DFT results

## rhombohedral In<sub>2</sub>V<sub>2</sub>Te<sub>5</sub> in R-3m, no. 166
r2SCAN+rVV10 results
largest atomic moment: 2.62 μB
magnetisation: 0.00 T
lead of parallel spins over the best other order: -53 meV per magnetic atom

## monoclinic K<sub>2</sub>CrSe<sub>3</sub> in C2/c, no. 15
r2SCAN+rVV10 results
remark: the magnetic order is undecided
largest atomic moment: 2.22 μB
magnetisation: 0.14 T
lead of parallel spins over the best other order: 3 meV per magnetic atom